Q: What does harmonic transition-state theory on rev-vdW-DF2 give for the loss of one H atom from adsorbed CH3CH2CH2CH to the Mo(110) surface, leaving CH3CH2CH2C* and H* (remark: this method missed its lab check on barriers)?
A: The log10(k1/s⁻¹), forward step, T = 200 °C is 11.1, the log10(k1/s⁻¹), forward step, T = 300 °C is 11.6, the log10(k1/s⁻¹), forward step, T = 400 °C is 12.0 and the base-10 logarithm of the per-site reverse rate constant in s⁻¹ at 300 °C and unit coverages is 4.9.

Task: estimate the harmonic transition-state theory on rev-vdW-DF2 result for the reaction Ru(C6H6)(chd)* → Ru(chd)* + C6H6* on Ru(0001) precovered with 5.0 O per nm² (1.59 nm² cell, chd: 1,3-cyclohexadiene) (remark: this method missed its lab check on clean surfaces' barriers; DFT didn't follow the whole path; the saddle is mainly another motion than the bond's breaking; may be too fast, as any rise to the separated fragments isn't counted).
Answer: log10(k1/s⁻¹), forward step, T = 200 °C -0.5, log10(k1/s⁻¹), forward step, T = 300 °C 1.7 and log10(k1/s⁻¹), forward step, T = 400 °C 3.3

Task: estimate the harmonic transition-state theory on optB88-vdW//rev-vdW-DF2 result for the W(CH3)5* fragmentation step giving W(CH3)4* + CH3* on an W(110) slab (remark: the same calculation in rev-vdW-DF2 missed its lab check on barriers; no saddle, as the path falls straight to the products).
Answer: log10(k1/s⁻¹), forward step, T = 200 °C 12.6, log10(k1/s⁻¹), forward step, T = 300 °C 12.7, log10(k1/s⁻¹), forward step, T = 400 °C 12.7 and base-10 logarithm of the per-site reverse rate constant in s⁻¹ at 300 °C and unit coverages 5.7

Q: What does harmonic transition-state theory on r2SCAN+rVV10//rev-vdW-DF2 give for the loss of one H atom from adsorbed CH2C(C)O to the Rh(211) surface, leaving CHC(C)O* and H* (remark: the same calculation in rev-vdW-DF2 missed its lab check on barriers; the slab's lower magnetic state isn't used)?
A: The log10(k1/s⁻¹), forward step, T = 200 °C is 6.3, the log10(k1/s⁻¹), forward step, T = 300 °C is 7.6, the log10(k1/s⁻¹), forward step, T = 400 °C is 8.6 and the base-10 logarithm of the per-site reverse rate constant in s⁻¹ at 300 °C and unit coverages is 6.6.